WMo3N2 [Imm2] | r²SCAN | density of states N(E) averaged over approximately E$_{F}$ ± 0.2 eV: 0.513 states/eV per atom
PbZrO3 [P4mm], -2.25% biaxial strain in the (001) plane | PET-MAD-S 1.6 (machine-learned potential) (remark: without LO-TO splitting) | ω$_{max}$(Γ): 586 cm^-1